* α-cristobalite SiO2(101) with a single-silanol surface concentration of 4.9 × 10¹⁴ cm⁻², reaction O-GeH3* + H2O → O-GeH2(OH)* + H2 (co-reactant's ligand exchange; following O-H* + Ge2H6 → O-GeH3* + GeH4; the grafted Ge is bonded to one O of the surface; GeH3 = germyl), in-plane supercell area of 1.63 nm²: r2SCAN+rVV10 (remark: charges from the smooth valence density) net charge on the reacting Ge atom from Bader analysis of the transition state 1.84 e